First-principles data

MgPt$_{5}$Al$_{2}$ (I4/mmm, No. 139) was studied in r²SCAN+D3(BJ)-ATM, where its DOS within ~0.2 eV of E$_{F}$ equals 0.292 states/eV per atom. Within HSE12s, Ti$_{5}$CN$_{4}$ (I4/mmm, No. 139) is found to have a DOS within ~0.2 eV of E$_{F}$ of 0.313 states/eV per atom. BaFeP (P4/nmm, No. 129) was studied in GGA-PBEsol, where its DOS within ~0.2 eV of E$_{F}$ equals 0.808 states/eV per atom. Within HSE06 hybrid DFT, a (100) slab of CuInSn (P4/nmm, No. 129) (11.2 Å thick film) (remark: doubtful) is found to have a DOS within ~0.2 eV of E$_{F}$ of 0.364 states/eV per atom. Within r2SCAN meta-GGA, a (110) slab of Zr$_{2}$NbIn (P4/mmm, No. 123) (7.5 Å thick film) is found to have a DOS within ~0.2 eV of E$_{F}$ of 1.126 states/eV per atom. Within SG4, the (11-20) surface of VWTaC3 (P3m1) (7.6 Å film) is found to have a DOS within ~0.2 eV of E$_{F}$ of 0.464 states/eV per atom. Within r2SCAN meta-GGA, a (10-10) slab of YNi$_{2}$CuGa$_{4}$ (R-3m, No. 166) (4.7 Å thick film) is found to have a DOS within ~0.2 eV of E$_{F}$ of 0.359 states/eV per atom. The (100) surface of MnCo3 (I4/mmm) (5.2 Å film) was studied in HSEsol, where its DOS within ~0.2 eV of E$_{F}$ equals 0.197 states/eV per atom, its spin polarization near the Fermi level equals 10.35 % and its largest local magnetic moment (spin contribution) equals 4.111 μB. A (110) slab of Ti$_{2}$CrZn (P4/mmm, No. 123) (6.5 Å thick film) was studied in HSE06 hybrid DFT, where its DOS within ~0.2 eV of E$_{F}$ equals 0.868 states/eV per atom. The (001) surface of NaHg (Cmcm) (5.1 Å film) was studied in DFT-LDA, where its DOS within ~0.2 eV of E$_{F}$ equals 0.386 states/eV per atom. Within LDA (VWN), ScAg$_{8}$ (I4/mmm, No. 139) is found to have a DOS within ~0.2 eV of E$_{F}$ of 0.463 states/eV per atom. Within BEEF-vdW, ScAu2Si (Cmcm) is found to have a DOS within ~0.2 eV of E$_{F}$ of 0.410 states/eV per atom. Within GGA-PBEsol, U$_{2}$RuC$_{2}$ (I4/mmm, No. 139) is found to have a DOS within ~0.2 eV of E$_{F}$ of 1.563 states/eV per atom, a spin polarization near the Fermi level of 17.80 % and a largest local magnetic moment (spin contribution) of 0.166 μB. Within r²SCAN+D3(BJ), a (110) slab of Sc$_{4}$ZrRh$_{5}$ (P4/mmm, No. 123) (9.1 Å thick film) (remark: doubtful) is found to have a DOS within ~0.2 eV of E$_{F}$ of 0.556 states/eV per atom. Within GGA-PBEsol, the (10-10) surface of HfN (P63/mmc) (5.4 Å film) is found to have a DOS within ~0.2 eV of E$_{F}$ of 0.491 states/eV per atom. Within GGA-PBEsol, a (001) slab of Au$_{2}$Ga$_{5}$ (C2/c, No. 15) (7.4 Å thick film) is found to have a DOS within ~0.2 eV of E$_{F}$ of 0.374 states/eV per atom. The (110) surface of Ti3AlO (Cmcm) (11.6 Å film) was studied in GGA-PBEsol, where its DOS within ~0.2 eV of E$_{F}$ equals 0.854 states/eV per atom. A (010) surface slab of Au$_{6}$Ag$_{5}$Sn (film thickness ca. 9 Å, Miller–Bravais indices {11-20} in the hexagonal parent, Li substitution at the outermost Ag positions) was studied in DFT-LDA, where its DOS within ~0.2 eV of E$_{F}$ equals 0.322 states/eV per atom. The (110) surface of Ti3Se4 (C2/m) (13.3 Å film) was studied in HSE06 hybrid DFT, where its DOS within ~0.2 eV of E$_{F}$ equals 0.400 states/eV per atom. A (010) slab of Sr$_{2}$PtZn (P2$_{1}$/m, No. 11) (8.8 Å thick film) was studied in HSE12, where its DOS within ~0.2 eV of E$_{F}$ equals 0.306 states/eV per atom. The (0001) surface of Sc3S2 (R-3c) (11.7 Å film) was studied in DFT-LDA, where its DOS within ~0.2 eV of E$_{F}$ equals 1.006 states/eV per atom. A (100) slab of BaRhGe$_{3}$ (I4mm, No. 107) (6.8 Å thick film) was studied in r2SCAN meta-GGA, where its DOS within ~0.2 eV of E$_{F}$ equals 0.487 states/eV per atom. A (11-20) slab of Y$_{2}$SiSe (R-3m, No. 166) (10.1 Å thick film) was studied in r2SCAN meta-GGA, where its DOS within ~0.2 eV of E$_{F}$ equals 0.517 states/eV per atom. Within r²SCAN+rVV10, a (100) slab of Hf$_{3}$CoGe$_{2}$ (Pnma, No. 62) (5.3 Å thick film) is found to have a DOS within ~0.2 eV of E$_{F}$ of 0.755 states/eV per atom.